First-principles data

LAK ΔSCF on r2SCAN geometries gives a Ga atom (neighbours O at 1.91, 1.94, 2.01 and 2.11 Å; H at 1.60 Å; nearest metal Ga at 3.11 Å; 1.6 Å from the defect) at interstitial H (charge -1; as H on metal; nearest metals Ga at 1.6 Å, Ga at 2.9 Å, In at 2.9 Å, In at 3.0 Å and Ga at 3.2 Å) in amorphous In-Ga-O with In:Ga = 3:1 (remark: not checked against measurements; a learned potential made the glass; usually not the lowest form at this charge; without the cell's charged background, about 0.2 eV higher per unit of positive charge) a Ga 2p binding energy relative to the average for gallium in the defect-free film of -0.56 eV.